Calculated properties

We ran PBEsol on HSE06 geometries on a copper–lithium defect pair (Cu_Zn–Li_Zn) in OZn (charge -1, spin 1/2, about Cs symmetry, nucleus: O with 1 Cu at 1.86 Å, 2 Zn at 1.94 Å and 1 Li at 2.03 Å, 1.86 Å from the atom with the most spin) and found that its ¹⁷O A_iso is -20.6 MHz, its electron–nuclear dipolar coupling constant T for ¹⁷O (A∥ = A_iso + 2T) is -27.2 MHz, its eQV_zz/h at the ¹⁷O nucleus is 3.43 MHz and its Voronoi atomic spin population ρ is 0.172 electrons. When vacancy-mediated migration of tin in B2Nb (P6/mmm) (occupying the Nb lattice site, associated with a missing Nb atom) is calculated with DFT (r2SCAN) (remark: this method missed its lab check; the ideal crystal is unstable in this method), the Q at fixed vacancy concentration is 4.39 eV. When ZnSe (F-43m) with a substitutional nitrogen concentration of 1.4×10²¹ cm⁻³ (6.25% of the selenium sublattice) (regularly spaced neutral dopants, constrained to the pristine r2SCAN cell, no SO coupling) is calculated with TASK on r2SCAN geometries (remark: the same calculation in HSE06 missed its lab check), the computed shift in bandgap energy from the undoped to the doped crystal (host-like band edges) is -0.311 eV. When a boron–scandium defect pair (B_C–Sc_Si) in 4H-CSi (4H polytype, charge 0, on the C site with 4 Si at 1.88 to 1.90 Å and the Si site with 4 C at 1.88 to 1.89 Å, atom: Sc with 3 C at 2.12 to 2.17 Å and 1 B at 2.22 Å, part of the defect) is calculated with DFT (r2SCAN), the net Bader charge on Sc in the ground state is 1.68 e. When a rhenium atom occupying an aluminum lattice site (Re_Al) in ordered Ga0.125Al0.875N (Cm) (alloy with ordered site occupancy, 4b crystallographic site with 4 adjacent nitrogen atoms, 1.89 Å away on average) is calculated with hybrid DFT (HSE06), the ZPL of the conduction-band-to-defect transition (initial charge state +2) is 2.96 eV, the relaxation energy for electron capture in charge state +2 is 0.70 eV, the mean energy of the phonons coupled to electron capture by a center of charge +2 is 85 meV, the Huang–Rhys factor (lower bound) for electron capture in the +2 charge state is 8.2, the classical barrier for nonradiative electron capture in the +2 charge state is 1.83 eV and the luminescence band maximum for radiative capture of an electron by the defect with charge +2 is 2.26 eV. When the reaction Mo((CH3)3CN)2(N(CH3)2)2* → Mo((CH3)3CN)2(CH3NCH2)(N(CH3)2)* + H* on Si-terminated tetragonal MoSi2(112) precovered with 4.8 Cl per nm² (1.65 nm² surface supercell) is calculated with harmonic transition-state theory on r2SCAN+rVV10//rev-vdW-DF2 (remark: the same calculation in rev-vdW-DF2 missed its lab check on clean surfaces' barriers; the surface itself rearranges; the layer rearranges into a higher form than its reference, and a lower one may exist; any barrier to entering the layer is left out; may be too fast, as any rise to the separated fragments isn't counted), the log10 of the reactive sticking coefficient at 300 °C, neglecting site blocking by the layer is -9.1. We ran DD-PBE0 on HSE06 geometries on a nickel atom occupying a boron lattice site (Ni_B) in zinc-blende BN (charge -1, spin 1, about Cs symmetry, nucleus: B with 4 N at 1.50 to 1.58 Å, 2.64 Å from the atom with the most spin, mean of 2 alike) and found that its ¹¹B isotropic HFCC is -2.18 MHz, its b(¹¹B) (A∥ = a + 2b) is 1.18 MHz, its e²qQ/h for ¹¹B is -0.66 MHz and its Voronoi atomic spin population ρ is -0.002 electrons. When a bilayer of GaSe-type Ga2SSe (S-Ga-Ga-Se from the bottom) on GaS in AbbA AccA stacking (site order bottom to top, uppercase = anion, coherently strained layers) is calculated with HSE06-D3(BJ) on r2SCAN+rVV10 geometries (remark: not checked against measurements; sensitive to the layer spacing, which this method didn't relax), the energy relative to AbbA BaaB stacking is 91.42 meV per unit cell. We ran hybrid DFT (HSE06) on Si on Hf's site near the interface of monoclinic HfO2(001) on amorphous SiO2 (in monoclinic HfO2, 0.4 Å from interface 2, at a 7-O coordinated site) (remark: one site in one model; includes a wider rearrangement of the stack; not converged with the cell's size; this method missed its lab check) and found that its trap level E_t(0/-2) above E_V of monoclinic HfO2 is 5.30 eV, its (0/-2) trap depth below the conduction band of monoclinic HfO2 (E_C − E_T) is 0.39 eV, its ε(0/-2) − E_VBM, a-SiO2 is 5.91 eV and its (0/-2) charge transition level below the CBM of amorphous SiO2 is 1.57 eV. We ran CCSD(T)//ωB97X-D3(BJ) on the gas-phase ion-pair formation e⁻ + MgCp(NCO) → Mg(NCO)⁺ + Cp⁻ + e⁻ (remark: not checked against measurements) and found that its thermochemical threshold at 0 K is 9.64 eV. When a Ga atom (with a share of the trapped electrons; neighbours O at 1.82, 1.99, 2.01 and 2.09 Å; nearest metal Ga at 2.40 Å; 2.59 Å from the defect) at interstitial H (charge -1; as a hydroxyl; nearest metals Ga at 2.6 Å, In at 2.6 Å, In at 2.6 Å, Ga at 3.1 Å and In at 3.2 Å) in In-Ga-O in the amorphous phase (In:Ga at. ratio 1:1) is calculated with HSE06 ΔSCF on r2SCAN geometries (remark: not checked against measurements; a learned potential made the glass; it may ionize in a larger cell; metals trap two of the electrons, and in HSE06 such forms are almost never as stable as charge +1; includes a lasting rearrangement of the glass; without the cell's charged background, about 0.2 eV higher per unit of positive charge), the Ga 2p binding energy relative to the average for gallium in the defect-free film is -0.92 eV. When Au on Si's site next to interstitial O in diamond cubic Si (Fd-3m) (net spin 1 μB at charge 0 and 0 μB at charge -1) is calculated with DD-r2SCAN + one-dimensional multiphonon theory with HSE06 coupling (remark: from an extrapolated curve; other routes probably dominate; such values missed their lab check badly, and real capture can be far faster), the hole capture cross-section σ_p at 300 K via direct multiphonon emission, defect charge q = -1 before capture is 4.9e-23 cm². When a shorted parallel-plate capacitor made of (0001)-oriented WZ Al0.75Y0.25N and (111)-oriented, carbon-terminated TaC electrodes (film thickness 8 cation planes, less abundant cation ordered in zigzag chains, rock-salt-structured TaC strained in-plane to match the film, atomically sharp interfaces, single-domain state) is calculated with PBEsol on r2SCAN+rVV10 geometries (remark: the same calculation in HSE06 missed its lab check; the electrode is strained by up to 6.2%), the φ_Bn at the interface where P points from the electrode into the film is 0.87 eV, the electron barrier Φ_e at the interface with positive bound polarization charge is 1.70 eV, the hole Schottky barrier height with polarization pointing away from the interface is 1.85 eV and the φ_Bp at the interface where P points from the film into the electrode is 1.02 eV. When S trapped at a vacancy of Rh in RhSi (Pnma) is calculated with DFT (r2SCAN) (remark: not checked against measurements), the log10 of the vacancy-to-host-atom ratio at which half of the sulfur is trapped at 100 °C is -46.2, the log10 of the vacancy-to-host-atom ratio at which half of the sulfur is trapped at 400 °C is -26.0 and the log10 of the vacancy-to-host-atom ratio at which half of the sulfur is trapped at 800 °C is -16.6. When the gas-phase oxidative addition Pt(CH3)2(cod) + HF → PtH(CH3)2(cod)F (cod: 1,5-cyclooctadiene) is calculated with ωB97X-D3(BJ) (remark: the path may end in a higher isomer of the product), the internuclear distance R(F-H) of the ruptured bond in the reaction product is 3.61 Å, the residual F···H Mayer bond order in the product after cleavage of that bond is 0.07, the r(Pt–F) for the bond formed in the product is 2.07 Å, the Mayer bond order of the product's new platinum–fluorine bond is 0.54, the r(Pt–H) for the bond formed in the product is 1.55 Å and the Mayer bond order of the product's new platinum–hydrogen bond is 0.86. When a Zn atom (bonded to 4 O; 3.90 Å from the defect) (the higher in coupling of 2 such) at an O vacancy holding one H (charge -1; as H on metal; the missing O was bonded to 2 In, 1 Ga and 1 Zn; nearest metals In at 1.8 Å, Zn at 1.9 Å, Ga at 2.3 Å, In at 2.6 Å and Zn at 3.0 Å) in am-InGaZnO4 is calculated with DFT (r2SCAN) (remark: such values missed their lab check; a learned potential made the glass; it may ionize in a larger cell; metals trap two of the electrons, and in HSE06 such forms are almost never as stable as charge +1), the nuclear quadrupole coupling constant C_Q of ⁶⁷Zn is 23.0 MHz and the η (EFG) is 0.71.